crystal; space group; functional; frequency of the lowest Γ-point optical mode (negative values denote imaginary frequencies) [1/cm]
Al₂Ga₄P₃As₃; P4̄m2, No. 115; PBEsol; 56.88
CuRhZn₄; I4/mmm, No. 139; r2SCAN; 57.09